{"formula": "C6H12Br2N4NiO2", "sg": "#14", "xc": "r2SCAN+rVV10", "electron effective mass me* along the b direction [mₑ]": 6.0}
{"formula": "Rb2Ba2NpO6 (rubidium barium neptunium oxide)", "sg": "#12", "xc": "r2SCAN", "electron effective mass at 5° from the normal to the bc plane [mₑ]": 11, "effective mass of electrons at an angle of 5° to the crystallographic c axis [mₑ]": 16, "electron effective mass me* along the b direction [mₑ]": 18}
{"formula": "Ni3Li2SbO8", "sg": "#148", "xc": "r2SCAN+U", "electron effective mass in the ab plane [mₑ]": 5.8, "electron effective mass along [001] [mₑ]": 5.5}
{"formula": "Cu2Ho2O2SeS", "sg": "#99", "xc": "r2SCAN", "electron effective mass in the ab plane [mₑ]": 0.29, "electron effective mass along [001] [mₑ]": 0.49}
{"formula": "Li2OsBr6 (lithium osmium bromide)", "sg": "#162", "xc": "r2SCAN+rVV10", "electron effective mass in the ab plane [mₑ]": 4.5, "electron effective mass along [001] [mₑ]": 12}
{"formula": "AgGa5Te8 (silver gallium telluride)", "sg": "#111", "xc": "r2SCAN+rVV10", "electron effective mass in the ab plane [mₑ]": 0.23, "electron effective mass along [001] [mₑ]": 0.28}
{"formula": "CsLuF4 (cesium lutetium fluoride)", "sg": "#63", "xc": "r2SCAN", "electron effective mass me* along the b direction [mₑ]": 0.53, "conduction-band effective mass along a [mₑ]": 0.54, "electron effective mass along [001] [mₑ]": 0.57}
{"formula": "ZnFe2F6 (zinc iron fluoride)", "sg": "#14", "xc": "r2SCAN+U", "me* (7° from [100]) [mₑ]": 0.50, "me* at 7° from the ab-plane normal [mₑ]": 0.54, "electron effective mass me* along the b direction [mₑ]": 0.58}
{"formula": "neodymium oxyselenide", "sg": "#164", "xc": "r2SCAN", "electron effective mass in the ab plane [mₑ]": 0.57, "electron effective mass along [001] [mₑ]": 0.82}
{"formula": "C6H20Br2N2O2", "sg": "P-1", "xc": "r2SCAN+rVV10", "electron m* at 3° relative to [10−1] [mₑ]": 0.64, "electron effective mass at 13° from the b axis [mₑ]": 0.83, "electron m* at 17° relative to [1−11] [mₑ]": 2.5}
{"formula": "Ag3PoF7", "sg": "Cm", "xc": "r2SCAN", "conduction-band effective mass along a [mₑ]": 1.2, "electron effective mass me* along the b direction [mₑ]": 1.3}
{"formula": "Zn2K2TeO6", "sg": "#12", "xc": "r2SCAN", "me* (3° from [100]) [mₑ]": 0.38, "electron effective mass me* along the b direction [mₑ]": 0.39, "me* at 3° from the ab-plane normal [mₑ]": 0.57}
{"formula": "Rb2AgPu3O12 (rubidium silver plutonium oxide)", "sg": "#166", "xc": "r2SCAN", "electron effective mass in the ab plane [mₑ]": 1.4}
{"formula": "CaCrF5", "sg": "Immm", "xc": "r2SCAN+U", "conduction-band effective mass along a [mₑ]": 0.56, "electron effective mass me* along the b direction [mₑ]": 7.9}
{"formula": "LaMgH5 (lanthanum magnesium hydride)", "sg": "#63", "xc": "r2SCAN", "electron effective mass along [001] [mₑ]": 0.47, "conduction-band effective mass along a [mₑ]": 0.57, "electron effective mass me* along the b direction [mₑ]": 0.64}
{"formula": "ZrNiTeO6", "sg": "#163", "xc": "r2SCAN+U", "electron effective mass in the ab plane [mₑ]": 0.55, "electron effective mass along [001] [mₑ]": 0.95}